Calculated properties

r2SCAN meta-GGA predicts that Y on Zr's site next to a vacancy of O in monoclinic ZrO2 (space group P21/c) (charge -1, on the O site with 3 Zr at 2.05 to 2.16 Å) (remark: the vacancy's electrons may be shared out unevenly) has a Bader effective charge of an individual Zr atom at a distance of 2.9 Å from the defect center of 2.12 e, a Bader effective charge of an individual O atom at a distance of 3.1 Å from the defect center of -1.32 e, a Bader effective charge of an individual O atom at a distance of 3.3 Å from the defect center of -1.37 e, a q_Bader(O) averaged over 2 atoms 3.4 Å from the defect center of -1.37 e, a Bader effective charge of an individual Zr atom at a distance of 3.4 Å from the defect center of 2.65 e and a Bader effective charge of an individual O atom at a distance of 3.5 Å from the defect center of -1.32 e.